Compound; Space group; Method; Remark; ΔE relative to the Fdd2 configuration [meV atom⁻¹]
sodium bismuth sulfide; C2/m, monoclinic; GGA-PBEsol; doubtful: it includes the strain energy of another functional's geometry; -38.05